According to AM05, a neutral lithium antisite on the rhodium site (LiRh) in Li2CuRhO4 (space group P2/m) (supercell size: 32 atoms) has a mean density of states in a window of roughly ±0.4 eV centred on EF of 0.587 states/eV per atom, a net μ_spin per cell of 0.026 μB and a largest local spin magnetic moment μ_spin of 0.038 μB. At the HSE06 level, the Nb3W2Mo (110) surface (space group P4mm) (9.0-Å-thick slab) (remark: doubtful: it includes the strain energy of another functional's geometry) shows a γ_surf of 2.9 J m⁻².